DFT results

MoReS3Te (space group Pm) by HSE06+D3(BJ) → density of states within about 0.4 eV of the Fermi level 0.361 states/eV per atom
ZrTaW14 (space group Cmmm), neutral W vacancy (site 3 of 6), 32-atom cell by r2SCAN+SOC → density of states within about 0.4 eV of the Fermi level 0.465 states/eV per atom
tetragonal Ta2Pt9Ni (space group P4/mmm, tetragonal), V_Pt^0 (site 4 of 4), 24-atom supercell by PBEsol → density of states within about 0.4 eV of the Fermi level 0.755 states/eV per atom, spin polarisation near the Fermi level -24.78 %, net spin moment of the cell 1.808 μB, largest spin moment on one atom 0.602 μB
orthorhombic Sr2Zn4Ga3Ge (space group C222, orthorhombic), Ge_Ga^0 (4-fold site), 30-atom supercell by mBEEF → density of states within about 0.4 eV of the Fermi level 0.329 states/eV per atom
Ba3Au8Sn3 (space group P-1), Al substituting for Sn (5-fold site), 1 in 6 by HISS → density of states within about 0.4 eV of the Fermi level 0.339 states/eV per atom
TaSi7C8 (space group R3m) by PBEsol → density of states within about 0.4 eV of the Fermi level 0.140 states/eV per atom
Zr4BTe4 (space group C2/m), Se substituting for Te (4-fold site), 1 in 12 by r2SCAN+SOC → density of states within about 0.4 eV of the Fermi level 0.338 states/eV per atom
triclinic VSnSe4 (space group P-1, triclinic) by r2SCAN → density of states within about 0.4 eV of the Fermi level 0.542 states/eV per atom, spin polarisation near the Fermi level 55.28 %, largest spin moment on one atom 1.507 μB
rhombohedral NbW2Mo3Co7 (space group R3m, rhombohedral) by BEEF-vdW → density of states within about 0.4 eV of the Fermi level 1.273 states/eV per atom, spin polarisation near the Fermi level -8.40 %, largest spin moment on one atom 1.180 μB
L12 TiPt3 (space group Pm-3m), Zr substituting for Ti, 12.5% Zr by LDA → density of states within about 0.4 eV of the Fermi level 0.721 states/eV per atom
rhombohedral TaMo6 (space group R-3, rhombohedral), Pb_Ta, sublattice concentration 1/5 by r2SCAN+rVV10+SOC → density of states within about 0.4 eV of the Fermi level 0.554 states/eV per atom
tetragonal Pt4PdCu4 (space group I4/mmm, tetragonal), V_Cu^0, 27-atom supercell by HSE06 → density of states within about 0.4 eV of the Fermi level 0.496 states/eV per atom
Nb6RuAu (space group Pm-3), Co substituting for Ru, 1 in 4 by HISS → density of states within about 0.4 eV of the Fermi level 0.638 states/eV per atom
In2AlN2As (space group P3m1), neutral H interstitial, 24-atom cell by PBEsol → density of states within about 0.4 eV of the Fermi level 0.115 states/eV per atom
tetragonal NbCo9Al2 (space group P4/mmm, tetragonal), V_Co^0 (site 3 of 4), 48-atom supercell by PBEsol → density of states within about 0.4 eV of the Fermi level 1.288 states/eV per atom, spin polarisation near the Fermi level -56.19 %, net spin moment of the cell 35.5 μB, largest spin moment on one atom 1.517 μB
A15 Nb3Al (space group Pm-3n), Pt substituting for Al, 25% Pt by MS-B86bl → density of states within about 0.4 eV of the Fermi level 1.019 states/eV per atom